Calculations on the O atom (of those within 4 Å) whose 1s level changes most at an O vacancy holding one H (charge -1; with two electrons trapped on metals) in amorphous indium gallium zinc oxide with an atomic ratio of In:Ga:Zn = 1:2:1 with HSE06 on r2SCAN geometries (remark: such values missed their lab check; a learned potential made the glass; some sites may ionize in a larger cell; some sites aren't minima in HSE06; some sites include a lasting rearrangement of the glass; most sites are probably less stable than at charge +1) yield an absolute value of C_Q(¹⁷O), averaged over 28 sites of 4.42 MHz, a smallest absolute ¹⁷O quadrupole coupling constant C_Q among 28 sites of 1.23 MHz, a greatest magnitude of C_Q = e²qQ/h for ¹⁷O among 28 sites of 6.14 MHz, a ¹⁷O C_Q magnitude std. dev. (1σ, 28 sites) of 1.22 MHz, a mean magnitude of the ¹⁷O quadrupolar coupling constant C_Q over the 5 sites coordinated by 2 Ga and 1 Zn of 5.04 MHz and a mean magnitude of the ¹⁷O quadrupolar coupling constant C_Q over the 5 sites coordinated by 1 In and 2 Ga of 5.40 MHz.